1. InGa5Al2P8 [I-4, no. 82]: revPBE+D3(BJ) (remark: doubtful: it includes the strain energy of another functional's geometry) E_f -0.37 eV/atom